Crystal  Case  Functional  Remark  Result
clean (0001) surface of ruthenium  I atom (bonded to 3 Ru of the surface; one of 4 alike) of reacted SiI4 (split into Si (on Ru) and 4 × I (on Ru)), coverage 0.99 per nm²  PBEsol ΔSCF on r²SCAN+rVV10 geometries  not checked against measurements; other products may be lower  I 3d5/2 core-electron binding energy shift (ΔCEBE) relative to I bound to Si in an isolated SiI$_{4}$ molecule once the adsorbate-free substrate's work function is added -1.38 eV
bare α-Al2O3(0001)  I atom (in I3Si; bonded to Si) of reacted SiI4 (split into I3Si (on Al and O) and I (on Al)), coverage 0.73 per nm²  HSE06 ΔSCF on r²SCAN+rVV10 geometries  not checked against measurements; other products may be lower  ΔBE(I 3d5/2) vs. I bonded to Si in SiI$_{4}$(g) -0.75 eV